At the r2SCAN+rVV10 level, a freestanding (101)-oriented HfO₂ thin film 8 cation layers thick, cut from the ferroelectric orthorhombic Pca2_1 phase (polar axis c, at -1.5% biaxial strain, bare, faces named by its polarization as cut) (remark: not checked against measurements; the film left that phase as it relaxed, and what it became depends on the search) shows an effective coordination number (ECoN) of cation layer 7 from the positive polar face of 6.1 and an effective coordination number (ECoN) of cation layer 8 from the positive polar face of 4.8.
According to r2SCAN+rVV10, a free-standing (001) film of 8 cation layers cut from polar orthorhombic (Pca21) ZrO2 (polar axis c, bare, faces named by its polarization as cut) (remark: not checked against measurements; the film left that phase as it relaxed, and what it became depends on the search) has an effective coordination number (ECoN) of cation layer 7 from the positive polar face of 5.8 and an effective coordination number (ECoN) of cation layer 8 from the positive polar face of 4.7.
According to r2SCAN+rVV10, a vacuum-separated Hf₀.₅Zr₀.₅O₂ (110) slab containing 8 cation layers and constructed from the monoclinic structure (space group P21/c) (Hf and Zr in alternate planes, with 1 × (O replaced by NH) on each face per 38 Å² cell) (remark: not checked against measurements; sensitive to the arrangement of H) has an eff. coordination no., cation layer 7 from the higher-vacuum-level side of 6.5 and an eff. coordination no., cation layer 8 from the higher-vacuum-level side of 5.3.
According to r2SCAN+rVV10, a (110) slab in vacuum with 16 cation layers cleaved from bulk rock-salt MgO (space group Fm-3m) (bare) (remark: not checked against measurements) has an effective coordination number (ECoN) of cation layer 7, counted from the surface (average of the two surfaces) of 6.0 and an effective coordination number (ECoN) of cation layer 8, counted from the surface (average of the two surfaces) of 6.0.